Computed values

[r2SCAN+rVV10] (2×1) Si(100) with H on every dimer atom, one each, etch step (*Si)2(*SiH)SiF + HF(g) + NH3(g) → (*Si)2SiF2 + *SiH2 + NH3(g) (HF breaking the Si-Si dimer bond, with NH3 as the proton's relay), 1.18 nm² supercell (remark: the saddle covers only a later part of the step): interatomic Si-F distance in the activated complex (bond made by the reaction) = 1.65 angstrom, interatomic N-H distance in the activated complex (bond made by the reaction) = 1.02 angstrom, interatomic Si-H distance in the activated complex (bond made by the reaction) = 2.28 angstrom, r(F-H) at the TS, bond broken = 1.87 angstrom, r(N-H) at the TS, bond broken = 1.05 angstrom, Si–Si distance at the saddle point, bond broken by the reaction = 3.07 angstrom
[r2SCAN+rVV10] SiO2(101) (α-cristobalite) with a trimethylsilyl (TMS) coverage of 2.4 nm⁻², bound through O, and an OH coverage of 2.4 nm⁻², etch step (*O)Si(CH3)3 + HF(g) + H2O(g) → *OH + H2O(g) + SiF(CH3)3(g) (HF breaking the last Si-O back bond, with H2O as the proton's relay), 1.63 nm² supercell: interatomic Si-F distance in the activated complex (bond made by the reaction) = 1.84 angstrom, O-H distance at the transition state (a bond that the reaction forms, shorter of two) = 1.07 Å, O-H distance at the transition state (a bond that the reaction forms, longer of two) = 1.69 Å, r(F-H) at the TS, bond broken = 1.33 angstrom, r(O-H) at the TS, bond broken = 1.01 angstrom, r(Si-O) at the TS, bond broken = 1.89 angstrom